Calculated properties

gaseous Mo(NtBu)2(Me-amd)2 (Me-amd: N,N'-dimethylacetamidinato) was studied in PBE0-D3(BJ), where its smallest Mo-N interatomic distance, central atom to ligand equals 1.732 angstrom, its longest center-to-ligand Mo-N distance equals 2.424 angstrom, its q_IAO of the central Mo equals 1.42 e and its Bader charge of the central Mo atom equals 2.39 e.

gaseous Mo(NtBu)2(NEt2)2 was studied in PBE0-D3(BJ), where its smallest Mo-N interatomic distance, central atom to ligand equals 1.737 angstrom, its longest center-to-ligand Mo-N distance equals 1.969 angstrom, its q_IAO of the central Mo equals 1.39 e and its Bader charge of the central Mo atom equals 2.30 e.

gaseous Mo(NtBu)(NMe2)⁺ (triplet, cation of: (tert-butylimido)(dimethylamido)molybdenum) was studied in ωB97X-D3(BJ) (remark: a ground state's spin is unsure), where its shortest central atom–ligand distance d(Mo–N) equals 1.686 angstrom, its center-to-ligand d_max(Mo–N) equals 1.891 angstrom and its N–Mo–N interatomic angle equals 110 deg.

Within r2SCAN+rVV10, one Mo atom on free-standing graphene with a divacancy whose 4 rim atoms are alternately substituted by N and O (most stable binding configuration) (remark: a lower state that displaces an atom of the sheet isn't counted) is found to have a r_min(Mo–N) of 2.08 angstrom.

gaseous Mo(NtBu)(NMe2) (name: (tert-butylimido)(dimethylamido)molybdenum) was studied in ωB97X-D3(BJ), where its shortest central atom–ligand distance d(Mo–N) equals 1.729 angstrom, its center-to-ligand d_max(Mo–N) equals 1.971 angstrom and its N–Mo–N interatomic angle equals 140 deg.

Within r2SCAN+rVV10, one Mo atom on free-standing monolayer h-BN with a single B vacancy whose 3 rim atoms are replaced by O (at the transition state for passing through) is found to have a r_min(Mo–N) of 2.19 angstrom and an energy penalty for distorting the sheet of 9.10 eV.